crystal & symmetry & system & theory & remark & result \\
\hline
substitutional nitrogen (N_O) near the interface in an amorphous Al$_2$O$_3$-on-InGa$_3$Zn$_2$O$_8$ stack, both layers amorphous & - & a-InGa$_3$Zn$_2$O$_8$ side, 0.2 Å from interface 1, local coordination 1 Al + 1 Ga + 1 Zn & r2SCAN & one site in one model; a nearby site is lower; a lower state of another sort isn't counted; includes a wider rearrangement of the stack; not converged with the cell's size; the same calculation in HSE06 missed its lab check & effective correlation energy U_eff at charge state +3 0.47 eV; effective correlation energy U_eff at charge state +2 0.48 eV \\
α-quartz SiO2 & P3221 & C on O's site next to interstitial Cu, net spin 1 μB at charge -2 and 0 μB at charge -3, in a metastable form at charge -3 & r2SCAN & one charge is never the lowest (negative U); an unsure charge correction; such energies were too low in their lab check & vertical absorption energy for exciting an electron from the defect at charge -3 to the conduction band 1.90 eV; vertical emission energy for radiative hole capture at charge state -3 4.71 eV \\
intermediate of the gas-phase oxidative addition Ru(chd)(CO)2 + PH3 → RuH(PH2)(chd)(CO)2 & - & singlet, with both the old and the new bonds; chd: 1,3-cyclohexadiene & r2SCAN-D4//ωB97X-D3(BJ) & not checked against measurements & H$_{rel}$ (298 K, separated reactants as zero) -71.5 kJ/mol \\
cubic columbium & Im$\bar{3}$m & pure shear stress on the (112) plane in the [11$\bar{1}$] direction & RPBE & past the first instability in r2SCAN & true shear stress τ at γ = 45.5% 11.1 GPa \\
H-terminated InN(0001) apart from the reaction site & - & reaction B(C2H5)3(g) + NH2* → NH(B(C2H5)2)* + C2H6(g) (exchange with a surface group; the two bonds swap partners) at a surface In atom, 0.75 ML H coverage, H on an adjacent In, 1.30 nm² surface cell & transition-state theory on r2SCAN+rVV10 & not checked against measurements; the surface rearranged as it relaxed & log10(k/s⁻¹) from an intermediate at 400 °C 3.6; log10(k/s⁻¹) from an intermediate at 550 °C 5.3; log10(k/s⁻¹) from an intermediate at 700 °C 6.5 \\
hydroxylated MgO(111) surface (13.1 bridging OH/nm²) & - & band of the umbrella of CH3 bonded to N (6 modes per cell) at the reacting site after the step O-H* + Hf(NMe2)4 → O-Hf(NMe2)3* + HNMe2, 0.9 nm² surface cell & PBEsol & not checked against measurements; the product may have lower forms; rough, from few k-points & sum of the two in-plane components of the infrared intensity per cell 21 km/mol \\
H at an O vacancy site in amorphous In Ti oxide with In and Ti in the atomic ratio 5:1 & - & site-averaged, Fermi level at the conduction band minimum (n-type limit), ½O$_2$ and ½H$_2$ references & DD-PBE0 & a learned potential made the glass; not checked against measurements; single trapped electrons weren't searched, and may be lower in hybrids & formation energy of the defect in the +1 charge state 3.32 eV \\
breakdown of SiI$_2$OCH(CH$_3$)$_2$ already adsorbed on Si/Ti-terminated Ti$_5$Si$_3$(0001) into CH$_3$CH(CH$_3$)O* and SiI$_2$* & - & - & RPBE//rev-vdW-DF2 & the program warned about an electronic state; the saddle has no imaginary mode on a rigid slab & energy barrier for the surface reaction from the adsorbed initial state 0.91 eV \\
amorphous multicomponent oxide with In, Ga and Zn cations in a mole ratio of 2:1:2 & - & O atom (bonded to 2 In and 2 Zn; 3.43 Å from the defect) at an O vacancy with one H 2.9 Å away (charge -1; as H on metal; the missing O was bonded to 2 Ga and 1 Zn; the metals nearest to the vacant site are In at 2.1 Å, In at 2.1 Å, Zn at 2.2 Å, Zn at 3.3 Å and Ga at 3.4 Å) & HSE06 on r2SCAN geometries & such values missed their lab check; a learned potential made the glass; it may ionize in a larger cell; metals trap two of the electrons, and in HSE06 such forms are almost never as stable as charge +1; includes a lasting rearrangement of the glass & ¹⁷O quadrupolar coupling constant C_Q -2.69 MHz \\
the aqueous cleavage of the Si-N bond of Si(NHSiH3)2(NH2)-NH2 (a cluster model of silicon nitride) by OH⁻ with N(CH3)4⁺ & - & 3 further explicit waters, etchant at 1 mol/L, its parts already together, associative path & ωB97M-V/SMD//B3LYP-D4 & this method missed its lab check; in ωB97M-V/SMD it lies below a neighboring minimum, so is no barrier from that side & TS2 free energy referenced to the free reactants (H-transfer step, T = 25 °C) 24.5 kJ/mol \\
Rh atom inserted into amorphous SiBCN containing 8% H & - & E$_F$ = E$_g$/2 above the VBM & r2SCAN+rVV10 on r2SCAN geometries & not checked against measurements; the glass is a bond-switching model; no lower charge was tried; the guest binds to a flaw of the glass in some cells; charge or spin leaves the guest in some cells; an electronic state is unsure & energetically favored charge state 1 e \\
AlCl adlayer on the Al/Cu-terminated (001) surface of η2-CuAl (axis setting b < c < a) & - & supercell area of 1.23 nm² & r2SCAN+rVV10//rev-vdW-DF2 & not checked against measurements & mean adsorption energy (per adsorbate, negative for favorable adsorption) at a surface density of 6.5 nm⁻² -2.50 eV; mean adsorption energy (per adsorbate, negative for favorable adsorption) at a surface density of 8.1 nm⁻² -2.40 eV \\
the reaction AlH(dmap)* → Al(dmap)* + H* on Al-terminated NiAl(100) & - & dmap: 1-dimethylamino-2-propoxide & rev-vdW-DF2 & - & d(Al–H) at the transition state for the bond being cleaved 3.16 angstrom; magnitude of the TS imaginary frequency with the slab atoms held fixed 450 cm^-1; ZPE correction to the forward barrier -0.07 eV \\
Co(CH3NC(CH3)NCH3)* → Co* + CH3NC(CH3)NCH3* on Co(0001) & - & Me-amd: N,N'-dimethylacetamidinate & rev-vdW-DF2 & the saddle has no imaginary mode on a rigid slab & d(Co–N) at the transition state for the bond being cleaved 2.85 angstrom; net Bader charge on the adsorbate in the activated complex -0.40 e; ZPE correction to the forward barrier -0.02 eV \\
aluminium nitride & - & complex of a Be dopant on an Al site and an interstitial H atom (Be$_\text{Al}$–H$_\text{i}$), spin-polarized, total moment 1 μB at charge state -1 and 0 μB at charge state -2 & DD-r2SCAN & one charge is never the lowest (negative U); the pair isn't bound at some charges; such barriers missed their lab check, and real ones can be far lower & classical thermal barrier for electron capture from the 1D configuration-coordinate model, starting charge state -1 0.30 eV; electron capture barrier from Marcus theory (initial charge state -1) 0.47 eV; Marcus hole-capture barrier, q = -2 0.59 eV \\
gaseous BH2(NCO) & - & name: (isocyanato)borane & binary-encounter-Bethe (BEB) theory on G0W0 levels//ωB97X-D3(BJ) & this method missed its lab check & maximum of the total ionization cross section σ$_{ion}$(E) for electron collisions 7.05 Å² \\
cubic elemental rhodium & Fm$\bar{3}$m & brittle cleavage on a (111) plane containing an interstitial hydrogen layer, hydrogen sheet concentration 15.99/nm², equivalent to 1 in each primitive planar cell, neutral supercell, split at an interlayer distance of 2.19 Å & PBEsol on rescaled r2SCAN geometries & not checked against measurements & energy per unit cross-sectional area to cleave into two relaxed surfaces 3.02 J/m² \\
near-interfacial O_i defect in the SiO$_2$-on-4H-SiC(11$\bar{2}$0) structure & - & 1.7 Å into the amorphous SiO2 from interface 1, bonded to 1 O + 1 Si at charge 0, bonded to 2 Si at charge -2, Fermi level at the VBM of 4H-SiC, against O2 molecules & HSE06 & one site in one model; not checked against measurements & formation energy, charge state 0 0.75 eV \\
hexagonal lanthanum sesquioxide & P$\bar{3}$m1 & complex of an Y dopant on a La site and an Y dopant on a La site (YLa–YLa), charge -1, spin 1/2, about C1 symmetry, nucleus: Y with 7 O at 2.23 to 2.78 Å, part of the defect, 7.2 Å from the atom with the most spin & PBEsol on HSE06 geometries & the defect's images may have set the spin's place & ∫(ρ↑ − ρ↓) dV over the atom's Voronoi cell 0.002 electrons \\
monoclinic hafnium(IV) oxide & - & complex of a Lu dopant on a Hf site and a Ta dopant on a Hf site (LuHf–TaHf), charge 0, atom: O with 1 Ta at 1.91 Å, 1 Hf at 2.17 Å and 1 Lu at 2.20 Å, 1.9 Å from the defect & HSE06 ΔSCF on r2SCAN geometries & such values missed their lab check & O 1s core-level shift relative to the same site in the perfect crystal 0.13 eV; O 1s core-level shift with respect to the site-averaged pristine bulk value -0.13 eV \\
amorphous Ga2O3 & - & hydroxyl's O at interstitial H (charge +1) & r2SCAN with half a core hole & such values missed their lab check; a learned potential made the glass; some sites include a lasting rearrangement of the glass & change in centroid energy of an atom's O K-edge absorption on introducing the defect, average of 31 sites 1.25 eV; shift in the center of gravity of the O K-edge absorption spectrum relative to the same atom in the defect-free structure, lowest value among 31 sites 0.74 eV; shift in the centre of gravity of the O K-edge absorption with respect to the same atom in the absence of the defect, maximum across 31 sites 1.80 eV; 1σ spread in the O K-edge centroid shift across 31 sites 0.31 eV; ΔE$_{centroid}$(O K-edge), defect minus pristine at the same atom, mean of 26 sites bonded to 2 Ga 1.31 eV; ΔE$_{centroid}$(O K-edge), defect minus pristine at the same atom, mean of 5 sites bonded to 3 Ga 0.91 eV \\
InGaZnO$_4$ (amorphous, low density, 5.24 g/cm³) & - & O atom (bonded to 1 In and 2 Ga; 3.47 Å from the defect) at an O vacancy with one H 4.2 Å away (charge -1; as H on metal; the missing O was bonded to 2 In and 1 Zn; the metals nearest to the vacant site are In at 1.6 Å, In at 1.8 Å, Zn at 2.2 Å, Zn at 2.6 Å and In at 3.4 Å) & r2SCAN & such values missed their lab check; a learned potential made the glass; metals trap two of the electrons, and in HSE06 such forms are almost never as stable as charge +1 & ¹⁷O quadrupolar coupling constant C_Q 4.53 MHz; quadrupole asymmetry parameter η 0.58 \\
Zn segregant at the Σ11 (332)[1$\bar{1}$0] STGB in fcc Cu & - & 1.20 nm² per solute atom & RPBE & only its sign in r2SCAN was checked against measurements & change in ideal work of separation per segregant atom, Rice-Wang thermodynamic model, segregant at its most favourable site on either fracture surface (negative if embrittling) -0.11 eV \\
orthorhombic molybdenum mononitride & Pnma & Cl bound to the Mo vacancy, Cl at Mo vacancy, 5 Mo and 6 N neighbours, host N displaced off lattice sites, vacancy formation included, Cl from HCl releasing H$_2$, elemental Mo reference & r2SCAN & not checked against measurements; the defect's cell may have distorted, which slightly raises its energy & energy of solution ΔE$_{sol}$ (ZPE not included) 5.59 eV; dissolution energy including zero-point vibrational energy 5.60 eV \\